Calculated properties

* interstitial O inside the layer in free-standing monolayer 2H-MoTe2: dielectric-dependent range-separated hybrid r²SCAN (remark: the defect holds the carrier little better than the perfect sheet does; a charge is only barely stable; such values missed their lab check) acceptor ionization energy (0/-) 1.75 eV, transition level ε(0/-) measured down from the CBM 0.15 eV, absolute (0/-1) transition level (vacuum level = 0) -3.65 eV
* anti-aligned bilayer SnS2 under interlayer sliding (initial stacking AbC AcB, final stacking AbC BaC), anion sites in capitals, lowest plane first, at a biaxial strain of -4%: optB86b-vdW (remark: not checked against measurements) lattice parameter fixed to that of the isolated monolayer at the same strain 3.523 Å, change in the electrostatic potential rise from the vacuum below to the vacuum above -8.6 mV, 2D switchable OOP polarization (half the absolute change in dipole moment per area) 0.038 pC/m, 2D elastic tensor component C11 of one layer 98.5 N/m, 2D elastic tensor component C12 of one layer 28.7 N/m
* gaseous BHEt⁺, singlet, cation of: ethylhydridoboron: ωB97X-D3(BJ) B Hirshfeld charge 0.60 e, Hirshfeld net atomic charge of the lone H substituent at the central B 0.07 e, Hirshfeld charge of the ethyl ligand 0.33 e
* Mo(110) with no preadsorbed species, band of the antisymmetric N-H stretch of NH2 bonded to two Mo (one mode per cell) at the reacting site after the step NH3 → NH2* + H* (NH3 dissociates at a bond to H), lateral cell size 1.1 nm²: rev-vdW-DF2 (remark: such values missed their lab check in r2SCAN+rVV10; the product may have lower forms) wave number (harmonic) 3390 cm⁻¹
* LaCoGe3 in I4mm, r2SCAN structure: r²SCAN + spin-orbit coupling + Boltzmann transport with a constant relaxation time (remark: the same calculation in r2SCAN missed its lab check on Hall coefficients for a constant mean free path) low-field Hall coefficient R_0 for H ∥ a at T = 295 K 2.30 ×10⁻¹⁰ m³/C, initial slope dρ_H/dB of the ordinary Hall resistivity at 295 K for B ∥ c (negative if electron-like) 2.47 ×10⁻¹⁰ m³/C, ordinary Hall coefficient R_0 in the weak-field limit at 295 K, averaged over directions (negative for electron-like carriers) 2.35 ×10⁻¹⁰ m³/C
* ligand detachment step on NiSi2(111) with Si termination (Ni(CH3N(CH3)CH2CHN(CH3)CH3)Cl2* → NiCl2* + CH3N(CH3)CH2CHN(CH3)CH3*): RPBE//rev-vdW-DF2 (remark: this method puts whole depositions too far uphill) ΔE_r (each adsorbed species calculated separately) -1.53 eV
* thermal ALD of CoAl on Al/Co-terminated CoAl(110) from Co(EtCp)2, then Al(CH3)3, then H2, doses: 10 Pa for 2 s then 100 Pa for 10 s then 100 Pa for 10 s, with 5 s purges: a mean-field microkinetic model on r²SCAN+rVV10//rev-vdW-DF2 (worse than guessing on published processes) (remark: this model missed its lab check; the model has no sink for the precursor's carbon, so any that stays limits growth; the slab's lower magnetic state isn't used; no growth of CoAl, with solid C favoured; that may be false, as this functional puts deposition too far uphill) net Al growth per cycle at 300 °C 0.00 atoms/nm², net Co growth per cycle at 300 °C 0.00 atoms/nm²
* Ga16Co3Y4 in #123, crystal structure from r2SCAN: LAK ballistic conductance per unit area across the (001) plane 0.0881 ×10¹⁵ S/m², ballistic conductance per unit area across the (100) plane 0.223 ×10¹⁵ S/m², ballistic conductance per unit area across the (110) plane 0.216 ×10¹⁵ S/m², ballistic conductance per unit area across the (101) plane 0.204 ×10¹⁵ S/m², ballistic conductance per unit area across the (111) plane 0.205 ×10¹⁵ S/m²